| Crystal | Symmetry | Functional | Mean density of states in a window of roughly ±0.2 eV centred on E<sub>F</sub> [states/eV per atom] |
|---|---|---|---|
| CaC<sub>6</sub> | Pm-3m, cubic | LDA | 0.538 |